First-principles data

crystal; space group; system; functional; remark; result
gaseous Rh(acac)(C2H4); -; name: (acetylacetonato)(ethylene)rhodium; ωB97X-D3(BJ); -; "Hirshfeld atomic charge of Rh 0.33 e; Hirshfeld partial charge on the acetylacetonate (acac) group -0.21 e; Hirshfeld group charge of the ethene (C2H4) moiety -0.12 e"
O-adsorbed diamond(100) (θ = 23.7 O/nm², clean starting surface: 2×1, symmetric dimers); -; reaction O(g) → O(surface), 1.01 nm² cell; rev-vdW-DF2//r2SCAN+rVV10; "r2SCAN+rVV10 missed its lab check on metals; a rebuilt layer, which a real surface needn't reach; r2SCAN+rVV10's magnetism here may be an artefact"; avg. reaction energy, zero to current coverage -5.56 eV
GeH4 adsorbed on bare monoclinic ZrO2(-111); -; coverage 0.75 per nm², intact; r2SCAN+rVV10; not checked against measurements; E_ad (negative values indicate attraction to the surface) -0.45 eV
a-InGaZnO4 (cooling rate 270 K/ps); -; "H atom (of a hydroxyl; nearest O at 0.969 and 2.25 Å; its O has In at 2.16 Å (which has 6 O), In at 2.25 Å (6 O), Zn at 2.26 Å (5 O), Zn at 2.45 Å (5 O)) at interstitial H (charge +1; as a hydroxyl; nearest metals In at 2.5 Å, Zn at 2.5 Å, Zn at 2.7 Å, Zn at 2.7 Å and In at 2.7 Å)"; LAK on r2SCAN geometries; "such values missed their lab check, which had only other elements; a learned potential made the glass"; "²H quadrupolar coupling constant (C_Q) 0.288 MHz; EFG tensor asymmetry 0.03"
monoclinic hafnium dioxide; P21/c, monoclinic; Cu dopant on a Hf site (Cu_Hf), in its lowest form at each charge; DD-r2SCAN; "the supercell may bias an open shell's anisotropy; not checked against measurements"; "minimum eigenvalue of the elastic dipole tensor P(q = -2), electron chemical potential at the VBM (positive for a defect that expands the host) -0.6 eV; intermediate principal value of the elastic dipole tensor (positive = expansive) for charge state -2, Fermi level at the VBM 3.1 eV; maximum principal elastic dipole, charge -2, E_F − E_VBM = 0 (positive for expansion) 8.7 eV"
ion-pair production in the gas phase (e + ReO(OH) → ReO⁺ + OH⁻ + e); -; -; r2SCAN-D4//ωB97X-D3(BJ); "not checked against measurements; a ground state's spin is unsure"; thermochemical threshold at 0 K 11.86 eV
*CH3OH + *Cl → *CH3O + *HCl on Mo(110); -; -; r2SCAN+rVV10//rev-vdW-DF2; not checked against measurements; ΔE_r (each adsorbed species calculated separately) 0.99 eV
dissociation of adsorbed SiCl2I2 into SiCl2I* and I* on Si-terminated C54 TiSi2(111); -; -; harmonic transition-state theory on RPBE//rev-vdW-DF2; the reactant is unbound in this method, so this means little; "base-10 logarithm of the forward reaction rate constant in s⁻¹ at 200 °C 10.0; base-10 logarithm of the forward reaction rate constant in s⁻¹ at 300 °C 10.4; base-10 logarithm of the forward reaction rate constant in s⁻¹ at 400 °C 10.8"
amorphous Ga-Zn oxide (Ga:Zn = 1:1); -; "O atom (bonded to 3 Ga; 3.63 Å from the defect) at interstitial H (charge -1; as H on metal; nearest metals Zn at 1.7 Å, Zn at 1.8 Å, Ga at 2.5 Å, Zn at 3.1 Å and Ga at 3.3 Å)"; HSE06 on r2SCAN geometries; "such values missed their lab check; a learned potential made the glass; usually not the lowest form at this charge"; C_Q (e²qQ/h) of ¹⁷O 5.56 MHz
gas-phase dissociative ionization e⁻ + CMe4 → CH2tBu⁺ (rearranged) + H + 2 e⁻; -; parent molecule: neopentane; r2SCAN-D4//ωB97X-D3(BJ); -; thermochemical threshold at 0 K 10.59 eV
amorphous Al2O3 with 7.2×10¹⁴ OH/cm²; -; "reaction O-H* + Mo(PhEt)2 → O-Mo(PhEt)(PhEt·H)* (Mo(PhEt)2 = bis(ethylbenzene)molybdenum) at a full inhibitor layer of butylphosphonic acid (bound by BuPO3H2 + OH* → PC4H10O3* + H2O; 5.4 per nm²), less one molecule per cell,, 1.11 nm² cell, gas at 10 Pa"; transition-state theory on r2SCAN+rVV10; "not checked against measurements; crowded by its periodic images; from a constrained structure, not a true saddle; one patch of a glass that a learned potential made; the reference layer relaxed to a lower form; the slab has a lower form; with estimated vibrations"; "log10 of the pre-exponential factor for the reaction from the adsorbed state in s⁻¹ at 250 °C 12.2; log10 of the first-order rate constant for reaction of the adsorbed species, in s⁻¹, at 250 °C -68.4"
*CH2CH + *O → *CH2C + *OH on Ru(10-15); -; -; RPBE//rev-vdW-DF2; not checked against measurements; ΔE_r (each adsorbed species calculated separately) -0.34 eV
bare copper(111); -; "bis(cyclopentadienyl)cobalt adsorbed on a full inhibitor layer of acetic acid (bound by AcOH → C2H3O2* + ½ H2; 6.7 per nm²), 1.48 nm² cell, gas at 10 Pa"; transition-state theory on r2SCAN+rVV10; "not checked against measurements; with estimated vibrations"; log10 of the equilibrium fractional coverage of the molecular (non-dissociated) precursor state at 250 °C, ignoring its reactions -9.1
Lu2Pd2In; P4/mbm; r2SCAN structure; DFT-HSE06; -; average Fermi velocity 6.31 ×10⁵ m/s
Si(100)-(2×1), with one H on each dimer atom; -; reaction Si-H* + SiHCl3 → Si-SiHCl2* + HCl (ligand exchange on a hydrogen-ended surface), 1.18 nm² cell; r2SCAN+rVV10; not checked against measurements; "surface reaction barrier from the adsorbed reactant, E_act 1.91 eV; energy of the transition state above the separated reactants 1.64 eV; reverse reaction barrier relative to the adsorbed product state 1.19 eV; overall barrier height, largest energy difference between any state and a later, higher one, counting desorption 1.91 eV"
amorphous In-Ga-O with In:Ga = 1:1; -; "In atom (bonded to 6 O; 3.52 Å from the defect) at an O vacancy holding two H (charge +2; as one H on metal and a hydroxyl; the missing O was bonded to 1 In and 2 Ga; nearest metals Ga at 1.6 Å, In at 2.1 Å, Ga at 2.7 Å, Ga at 3.0 Å and In at 3.2 Å)"; DFT-r2SCAN; "such values missed their lab check, which had only other elements; a learned potential made the glass"; "¹¹⁵In quadrupolar coupling constant C_Q -256 MHz; EFG tensor asymmetry 0.24"
amorphous oxide with a metal composition of In:Ga:Zn = 3:2:1; -; O atom (bonded to 2 In and 2 Zn at 1.95 to 2.19 Å), defect-free, quenched sample 1; r2SCAN with semicore states; "such values missed their lab check; a learned potential made the glass"; C_Q (e²qQ/h) of ¹⁷O 1.61 MHz
gas-phase dissociation Ir(acac)(C4H6) → Ir(C4H6) + acac; -; acac: acetylacetonato, ligand: butadiene; PBE0-D3(BJ)//ωB97X-D3(BJ); not checked against measurements; energy required to break the bond at T = 0 K 5.13 eV
a-SiO2 surface, OH coverage 4.1 nm⁻²; -; "reaction O-H* + (O)2Zr(C5H5)(NMe2)* → (O)3Zr(C5H5)* + HNMe2 (later ligand exchange; following O-H* + ZrCp(NMe2)3 → O-Zr(C5H5)(NMe2)2* + HNMe2 and then O-H* + O-Zr(C5H5)(NMe2)2* → (O)2Zr(C5H5)(NMe2)* + HNMe2; the grafted Zr is bonded to two O of the surface), 1.45 nm² cell"; HSE06-D3(BJ)//r2SCAN+rVV10; "r2SCAN+rVV10 missed its lab check on barriers; may be largely strain; one patch of a glass that a learned potential made"; "activation energy E_a 0.26 eV; reverse reaction barrier relative to the adsorbed product state 0.48 eV; overall barrier height, largest energy difference between any state and a later, higher one, counting desorption 0.55 eV"
1H-NbS2 monolayer, free-standing, with one top-side S point vacancy and one Sc atom; -; -; rev-vdW-DF2; "the same calculation in r2SCAN+rVV10 missed its lab check; a site away from the opening is lower"; "binding strength at the deepest site, measured from the isolated atom (positive if bound) 6.14 eV; most favourable site energy per Sc atom relative to bulk Sc -2.02 eV; energy relative to an adatom on the pristine sheet at its deepest site 0.75 eV"
gaseous NF2; -; name: nitrogen difluoride; ωB97X-D3(BJ); -; "center–ligand internuclear distance R(N–F) 1.342 Å; F–N–F valence angle 103 °"
4H-SiC; P63mc; O on C's site next to a vacancy of C, in its lowest form at each charge; DFT-HSE06; not checked against measurements; "minimum eigenvalue of the elastic dipole tensor P(q = +2), electron chemical potential at the VBM (positive for a defect that expands the host) -16.1 eV; intermediate principal value of the elastic dipole tensor (positive = expansive) for charge state +2, Fermi level at the VBM -7.2 eV; maximum principal elastic dipole, charge +2, E_F − E_VBM = 0 (positive for expansion) 15.4 eV"
gaseous TaF5(NCMe); -; name: (acetonitrile)pentafluorotantalum; B2GP-PLYP-D3(BJ)//ωB97X-D3(BJ); not checked against measurements; "adiabatic ionization energy (rearranged cation) 12.08 eV; AEA 1.08 eV; vertical photodetachment energy of the anion 2.82 eV"
tetragonal Hf0.5Zr0.5O2 (P42/nmc); -; clamped to the polar phase's (011) plane at -3% biaxial strain, in its own lowest orientation, one quasi-random Hf16Zr16O64 cell; r2SCAN+rVV10; "not checked against measurements; the tetragonal cell is distorted, and is tetragonal only on average"; mean optical dielectric constant 4.68
amorphous Al2O3 between TiN(001) electrodes with 5.2 more O per nm²; -; "interstitial O (2.1 Å into the amorphous Al2O3 from the electrode's outer plane; nearest its centre are O at 0.0 Å, Al at 1.9 Å and Ti at 1.9 Å) in a stack"; PBEsol on r2SCAN geometries; "atoms' shifts narrowly missed their lab check; one small model of the interface; the stack has a lower, rebuilt form; includes a wider rearrangement of the stack; atoms move off their sites"; "change in initial-state Al 2p binding energy caused by the defect at one atom 3.2 Å from its centre 0.16 eV; change in initial-state N 1s binding energy caused by the defect at one atom 3.2 Å from its centre -0.09 eV; change in initial-state O 1s binding energy caused by the defect at one atom 3.3 Å from its centre 0.15 eV"
amorphous oxide with a metal composition of In:Ga:Zn = 1:1:4; -; "O atom (bonded to 1 In and 3 Zn; 3.30 Å from the defect) at interstitial H (charge +1; as a hydroxyl; nearest metals Zn at 2.4 Å, Ga at 2.5 Å, Zn at 2.7 Å, Zn at 2.7 Å and Zn at 2.7 Å)"; HSE06 on r2SCAN geometries; "such values missed their lab check; a learned potential made the glass; includes a lasting rearrangement of the glass"; C_Q (e²qQ/h) of ¹⁷O 3.03 MHz
w-aluminium nitride; -; interstitial Ti (Ti_i); G₀W₀@r2SCAN + r2SCAN relaxation energies; "a lower state may be missing; less sure for a partly filled d or f shell; an unsure finite-size correction; the host's gap may be too narrow; not converged with the cell's size; not checked against measurements"; trap level E_t − E_v (+4/+3) 1.17 eV
•Ga≡N3 defect near the interface of SiO2 on polar-face GaN; -; 0.7 Å into the GaN from interface 1, the Ga face, (0001), of GaN against SiO2, total charge 0, reaction: Ga• + H2 → Ga-H + H; r2SCAN + transition-state theory with a kT/h prefactor; "one path at one site in one model; the released atom ends up bonded, not free; the reactants have a lower arrangement; not checked against measurements"; "decadic logarithm of the forward rate constant in 1/s, corrected for zero-point energy, at 125 °C 6.2; decadic logarithm of the forward rate constant in 1/s, corrected for zero-point energy, at 400 °C 9.2"
isolated neutral As–Xe atom pair; -; lowest electronic state found, positive if the Xe end is positive; scalar-relativistic r2SCAN; -; "dipole moment at R = 2.2 Å 3.36 D; dipole moment at R = 2.4 Å 3.19 D; dipole moment at R = 2.6 Å 1.73 D; dipole moment at R = 2.8 Å 1.38 D; dipole moment at R = 3 Å 1.03 D; dipole moment at R = 3.25 Å 0.66 D"
gaseous YI2(OH)⁻; -; doublet, anion of: hydroxodiiodoyttrium; ωB97X-D3(BJ); -; "center–ligand internuclear distance R(Y–I) 2.876 Å; interatomic distance d(Y-O) 2.017 Å; I–Y–I valence angle 115 °; smallest angle between Y–I and Y–O bonds at the same Y atom 112 °; largest I–Y–O bond angle 113 °"
free-standing hexagonal BN monolayer with one N atom replaced by Ga; -; -; dielectric-dependent range-separated hybrid r2SCAN; a further charge may be stable; "ground-state charge for electron chemical potential at midgap 0.00 e; maximum stable charge state 1 e; lowest accessible stable charge state q -1 e"
amorphous TiO2 with 4.1×10¹⁴ OH/cm²; -; "reaction O-[C5H13O2Si]* + Hf(NMe2)4 → O-Hf(NMe2)3* + [C5H13O2Si]NMe2 (Hf(NMe2)4 = tetrakis(dimethylamido)hafnium) at a full inhibitor layer of trimethoxy(propyl)silane (bound by Si(nPr)(OMe)3 + H* → SiC5H13O2* + CH4O; 2.0 per nm²), 1.46 nm² cell"; rev-vdW-DF2//r2SCAN+rVV10; "not checked against measurements; one patch of a glass that a learned potential made; the separated products may be too high"; reaction energy to the fully separated products, referenced to the separated reactants -0.35 eV